Calculated properties

- near-interfacial O_i defect in an a-HfO2/a-Al2O3 stack, 1.5 Å into the amorphous Al2O3 from interface 1, bonded to 2 O at charge +2, bonded to 2 Al + 1 Hf at charge -2: HSE06 (remark: one site in one model; a metastable level; the glass itself may hold the carrier; this method missed its lab check; includes rebonding) vertical level above valence band of amorphous HfO2 (charge +1 to 0) 3.01 eV, relaxation energy after the vertical transition (charge +1 to 0) 2.94 eV, mass-weighted displacement ΔQ between the charge states (+1/0) 7.9 amu^½ Å